Simulation summary

Zn-doped monoclinic ZrO₂ (P21/c) with Zn on 3.12% of cation sites and charge-compensating vacancies on 1.56% of O sites, zero external stress, random alloy modelled by one Zr₃₁ZnO₆₃ SQS by PBEsol (remark: not checked against measurements) -> relative energy (polar Pca2_1 phase = 0) -51.9 meV per formula unit
antipolar o-HfO₂ (Pbca) with 12.5% Er cation substitution compensated by 3.12% vacancies on the O sublattice, zero external stress, random alloy modelled by one Hf₂₈Er₄O₆₂ SQS by PBEsol (remark: not checked against measurements) -> relative energy (polar Pca2_1 phase = 0) -3.1 meV per formula unit
t-HfO₂:In (P42/nmc) with 12.5% In on the cation sublattice and 3.12% charge-compensating V_O on the O sublattice, zero external stress, random alloy modelled by one Hf₂₈In₄O₆₂ SQS by PBEsol (remark: the same calculation in r2SCAN+rVV10 missed its lab check; the tetragonal cell is distorted, and is tetragonal only on average) -> relative energy (polar Pca2_1 phase = 0) 9.5 meV per formula unit
t-HfO₂:Ni (P42/nmc) with 6.25% Ni on the cation sublattice and 3.12% charge-compensating V_O on the O sublattice, zero external stress, random alloy modelled by one Hf₃₀Ni₂O₆₂ SQS by PBEsol (remark: the same calculation in r2SCAN+rVV10 missed its lab check; the tetragonal cell is distorted, and is tetragonal only on average) -> relative energy (polar Pca2_1 phase = 0) 9.6 meV per formula unit
tetragonal (P42/nmc) HfO2 with Zr on 50% of the cation sites, stress-free, one quasi-random Hf16Zr16O64 cell by r2SCAN (remark: the same calculation in r2SCAN+rVV10 missed its lab check) -> relative energy (polar Pca2_1 phase = 0) 56.3 meV per formula unit
antipolar orthorhombic (Pbca) ZrO2 with La on 6.25% of the cation sites and compensating vacancies on 1.56% of the O sites, with the dopants filling adjacent cation planes in turn, normal to the polar phase's b axis, stress-free, Zr30La2O63 cell by r2SCAN+rVV10 (remark: not checked against measurements) -> relative energy (polar Pca2_1 phase = 0) -11.6 meV per formula unit
C-doped antipolar orthorhombic Pbca Hf₀.₅Zr₀.₅O₂ with 6.25% of the cation sites occupied by C, zero external stress, random alloy modelled by one Hf₁₅Zr₁₅C₂O₆₄ SQS by PBEsol (remark: not checked against measurements) -> relative energy (polar Pca2_1 phase = 0) -6.9 meV per formula unit
monoclinic (P21/c) ZrO2 with La on 12.5% of the cation sites, Ce on 6.25% of the cation sites and compensating vacancies on 3.12% of the O sites, stress-free, one quasi-random Zr26La4Ce2O62 cell by HSE06 on r2SCAN+rVV10 geometries (remark: not checked against measurements; the polar phase is strongly distorted) -> relative energy (polar Pca2_1 phase = 0) 16.6 meV per formula unit
centrosymmetric orthorhombic HfO₂ (space group Pbcn) with 3.12% of the cations replaced by Si and 1.56% of the O sites left vacant without charge compensation, zero external stress, random alloy modelled by one Hf₃₁SiO₆₃ SQS by PBEsol (remark: not checked against measurements) -> relative energy (polar Pca2_1 phase = 0) 69.6 meV per formula unit
ZrO₂ in the tetragonal P42/nmc phase with 12.5% tin substitution on the cation sublattice, zero external stress, random alloy modelled by one Zr₂₈Sn₄O₆₄ SQS by HSE06 on r2SCAN+rVV10 geometries (remark: the same calculation in r2SCAN+rVV10 missed its lab check) -> relative energy (polar Pca2_1 phase = 0) 19.8 meV per formula unit
non-polar Pbcn phase of Hf₀.₅Zr₀.₅O₂ with 12.5% of the cations replaced by Ga and 12.5% by Nb, zero external stress, random alloy modelled by one Hf₁₂Zr₁₂Ga₄Nb₄O₆₄ SQS by r2SCAN (remark: not checked against measurements) -> relative energy (polar Pca2_1 phase = 0) -7.4 meV per formula unit
antipolar orthorhombic (Pbca) ZrO2 with Sm on 18.8% of the cation sites and compensating vacancies on 4.69% of the O sites, stress-free, one quasi-random Zr26Sm6O61 cell by HSE06 on r2SCAN+rVV10 geometries (remark: not checked against measurements; the polar phase is strongly distorted; a more distorted form of the stress-free antipolar phase is lower) -> relative energy (polar Pca2_1 phase = 0) 4.0 meV per formula unit
monoclinic (P21/c) ZrO2 with Y on 12.5% of the cation sites and compensating vacancies on 3.12% of the O sites, with the dopants clustered on neighbouring sites, stress-free, Zr28Y4O62 cell by r2SCAN+rVV10 (remark: not checked against measurements; the polar phase is strongly distorted) -> relative energy (polar Pca2_1 phase = 0) -14.3 meV per formula unit
monoclinic Hf₀.₅Zr₀.₅O₂, space group P21/c, with Sc on 12.5% and Ta on 12.5% of cation sites, zero external stress, random alloy modelled by one Hf₁₂Zr₁₂Sc₄Ta₄O₆₄ SQS by LDA (remark: not checked against measurements) -> relative energy (polar Pca2_1 phase = 0) -46.8 meV per formula unit
m-phase Hf₀.₂₅Zr₀.₇₅O₂ (P21/c) with a cerium content of 6.25% of all cations, zero external stress, random alloy modelled by one Zr₂₃Hf₇Ce₂O₆₄ SQS by r2SCAN (remark: not checked against measurements) -> relative energy (polar Pca2_1 phase = 0) -39.1 meV per formula unit
O-deficient antipolar orthorhombic (Pbca) HfO₂ with 6.25% of the O sites vacant, uncompensated, Hf₃₂O₆₀ cell at its equilibrium lattice parameters by LDA (remark: not checked against measurements) -> relative energy (polar Pca2_1 phase = 0) -19.2 meV per formula unit